DFT results

| Compound | Symmetry | Case | Theory | Remark | Result |
|---|---|---|---|---|---|
| Ag2ZnO2 | No. 139 | - | HSEsol | - | calculated bandgap energy 2.03 eV |
| Bi2HfO4S | No. 14 | - | r²SCAN+rVV10 | - | formation enthalpy -2.12 eV per atom |
| ScSbO4 | No. 47 | - | r²SCAN | - | magnetic moment per atom 0.00 μ_B/atom |
| La2BiV3O12 | No. 2 | - | r²SCAN | - | crystallographic density D_x 5.81 g cm⁻³; cohesion energy 6.12 eV per atom |
| MgHf3B8 | P6/mmm | - | r²SCAN | - | volume 9.9 A^3/atom |
| AuSi2Sb3 | No. 9 | - | r²SCAN | - | shear modulus of elasticity 28 GPa; modulus of elasticity in tension 72 GPa |
| Ga4SiTe4 | No. 82 | - | HSEsol | - | calculated bandgap energy 1.63 eV |
| Sm4Al2O9 | No. 14 | - | r²SCAN | 4f moments left out | magnetic moment per atom 0.00 μ_B/atom |
| La2Si2O7 | P21/c | temperature: 300 | Boltzmann equation in PET-MAD, on a structure that the potential relaxed and DFT didn't | - | directionally averaged lattice contribution to the thermal conductivity at 300 K (MLFF + BTE) 1.13 W/(m·K); largest principal value of the lattice thermal conductivity tensor at 300 K (machine learning interatomic potential, phonon BTE) 1.41 W/(m·K); MLIP-BTE phonon thermal conductivity at 300 K, minimised over all directions 0.93 W/(m·K); κ_ph anisotropy ratio (max/min, 300 K, MLFF + BTE) 1.52; κ_L,avg (300 K, isotopically pure, BTE, MLIP) 1.14 W/(m·K); mean relative phonon linewidth at 300 K (BTE, machine-learning potential) 4.08 % |
| Be2SiTe4 | No. 121 | - | r²SCAN+rVV10 | - | volume 27.6 A^3/atom |
| TlYO2 | No. 166 | - | r²SCAN+rVV10 | - | formation enthalpy -2.62 eV per atom |
| SnGeSeS | No. 11 | - | AMSET without the carriers' screening of phonons (r²SCAN's bands fitted to HSE06's, with spin-orbit coupling) | - | Fröhlich scattering fraction for electrons in the impurity-free crystal at 900 K 88 %; ratio of the maximum n-type power factor along the best axis to the worst-axis power factor at the same carrier concentration (AMSET, 900 K) 2.1; maximum n-type power factor along the best axis at 900 K (AMSET) 54.0 μW/(cm K²); electron conductivity σ_n at 900 K (10¹⁹ electrons/cm³, AMSET) 50 S/cm; electron drift mobility μ computed using AMSET at a carrier density of 10¹⁹ cm⁻³ and 900 K 31 cm²/Vs |
| Zn2AuAlSe4 | I-42m | carriers: electrons | PBEsol, with the gap widened to HSE06's | - | electronic dielectric constant with a scissor shift to the HSE06 band gap 7.0; static permittivity ε_s (HSE06-corrected band gap) 10.8 |
| ScS | No. 194 | - | r²SCAN | - | shear modulus of elasticity 65 GPa; modulus of elasticity in tension 163 GPa |
| NbVO4 | No. 109 | - | r²SCAN+U | - | crystallographic density D_x 5.19 g cm⁻³; E_compound − E_competing phases 5 meV per atom |
| ZnIn2SnN4 | No. 31 | temperature: 300, grain: 20, mass of: Zn, mass: 115.0 | Boltzmann equation in r²SCAN+rVV10, with Zn's mass set to 115 | - | directionally averaged κ_L at 300 K from the r2SCAN phonon BTE with one element's mass altered 42.65 W/(m·K); largest principal value of the r2SCAN BTE lattice thermal conductivity tensor at 300 K with the mass of one element artificially altered 45.35 W/(m·K); κ_lat along the lowest-conductivity axis (T = 300 K, BTE, r²SCAN, mass of one atomic species changed) 39.78 W/(m·K); lattice thermal conductivity anisotropy κ_max/κ_min at 300 K with one element's mass changed (BTE, r2SCAN) 1.14; direction-averaged κ_L at 300 K without isotope scattering (r2SCAN phonon BTE, modified atomic mass for one element) 45.21 W/(m·K); mean fractional linewidth ⟨Γ/ω⟩ at T = 300 K from the phonon BTE (r2SCAN, one element assigned a different mass) 0.39 % |